Calculated properties

[r2SCAN] interstitial O at the Σ5 (210)[001] symmetric tilt grain boundary in CsCl-type NiAl, 2.73 solute atoms per nm²: minimum O-Al internuclear distance = 1.87 Å, O solute Bader net charge = -1.86 e, normal expansion relative to the clean grain boundary = 0.16 Å